Calculated properties

PET-OMAD-S (machine-learned potential) run on Mg2SSe in Pmmn, (100) surface, 9.4 Å film finished: surface energy = 0.9 J m-2
mBEEF run on MgTiZn2 in Fm-3m, (110) surface, 6.7 Å film finished: E_vac − E_F = 4.5 eV